Calculated properties

Formula, Space group, Case, Theory, Remark, Result
TaW3Mo, Fmm2, -, PET-MAD-S 1.6 (machine-learned potential), -, volume 16 Å³ per atom
Li3YAs2, -, "(10-10)-oriented film, ca. 11 Å thick, in the ordered crystal's own setting, outermost Li sites occupied by Na", optB86b-vdW, -, electron affinity 3.1 eV
Au6CuInSn8, P-3m1, "Al incorporated on the Sn sublattice (AlSn) (site 2 of 4), 1 in every 24 substituted", r²SCAN, doubtful, density of states within about 0.4 eV of the Fermi level 0.330 states/eV per atom
ordered SnS0.5SeTe0.5, Imm2, "In incorporated on the Sn sublattice (InSn) (next to 1 S, 3 Se and 2 Te), 1 in every 12 substituted", r²SCAN, -, density of states within about 0.4 eV of the Fermi level 0.151 states/eV per atom
Na3AlAs2, Ibam, -, HISS, -, computed widest gap near the Fermi level 1.929 eV; computed gap between filled and empty levels 1.929 eV
LaScAs2Te2, Pmn2_1, -, MACE-MPA-0 (machine-learned potential), -, energy of formation -1.1 eV per atom
FeZn2, I4/mmm, "(110) surface, 5.5 Å film", LDA, doubtful, spin polarisation near the Fermi level -55.59 %
Rh2CoSb, I4/mmm, "(100) surface, 3.9 Å film", PBEsol+DMFT, -, largest lasting moment of a d shell in the paramagnet 1.782 μB; largest instantaneous moment of a d shell 1.960 μB